Compound; Space group; System; Method; Result
SrAl2SiO6; Cmcm; temperature: 300; r2SCAN; "highest principal lattice thermal conductivity (LTC) at room temperature from an r2SCAN phonon BTE calculation 25.66 W/(m K); smallest principal value of the lattice thermal conductivity tensor at room temperature calculated with the r²SCAN functional 8.55 W/(m K); maximum-to-minimum directional phonon thermal conductivity ratio at room temperature from the r²SCAN functional 3.0; κ_L (avg., isotopically pure, 300 K, r2SCAN-BTE) 19.49 W/(m K); mean relative phonon linewidth at room temperature (r2SCAN) 0.9 %; relative coherence contribution to the lattice thermal conductivity at room temperature (BTE, r2SCAN) 4 %"
Zn2GaTaN4; I-4; temperature: 300; r2SCAN; "highest principal lattice thermal conductivity (LTC) at room temperature from an r2SCAN phonon BTE calculation 47.58 W/(m K); κ_L (avg., isotopically pure, 300 K, r2SCAN-BTE) 47.51 W/(m K); r2SCAN BTE 4ph share of heat-carrying phonon scattering at room temperature 5 %; r2SCAN BTE mean free path Λ_50 at 50% thermal conductivity accumulation at room temperature 211.2 nm; κ_lat along the a axis at room temperature from the phonon Boltzmann equation in r2SCAN 43.17 W/(m K); κ_L along b at room temperature (r2SCAN, phonon BTE) 43.17 W/(m K)"
Na5BrCl4; R-3m; -; r2SCAN; "highest principal lattice thermal conductivity (LTC) at room temperature from an r2SCAN phonon BTE calculation 2.82 W/(m K); r2SCAN BTE mean free path Λ_50 at 50% thermal conductivity accumulation at room temperature 6.8 nm; κ_L (avg., isotopically pure, 300 K, r2SCAN-BTE) 2.56 W/(m K); r2SCAN BTE 4ph share of heat-carrying phonon scattering at room temperature 22 %"
RbIrS2; R-3m; temperature: 300; r2SCAN; "highest principal lattice thermal conductivity (LTC) at room temperature from an r2SCAN phonon BTE calculation 14.32 W/(m K); smallest principal value of the lattice thermal conductivity tensor at room temperature calculated with the r²SCAN functional 3.70 W/(m K); maximum-to-minimum directional phonon thermal conductivity ratio at room temperature from the r²SCAN functional 3.9; κ_L (avg., isotopically pure, 300 K, r2SCAN-BTE) 10.99 W/(m K); mean relative phonon linewidth at room temperature (r2SCAN) 0.8 %; relative coherence contribution to the lattice thermal conductivity at room temperature (BTE, r2SCAN) 1 %"